DFT results

DFT (r2SCAN) run on Lu₂(CN₂)₃ in #167 finished: formation energy from the elements = -0.92 eV/atom